{"formula": "Mn2SrTl3Cl9", "sg": "No. 164", "xc": "r2SCAN+U+rVV10", "absolute local spin moment on Mn including SOC [Bohr magnetons]": 4.42}
{"formula": "SnMnSr4O8", "sg": "No. 123", "xc": "r2SCAN+U", "ΔHf [eV atom⁻¹]": -2.70}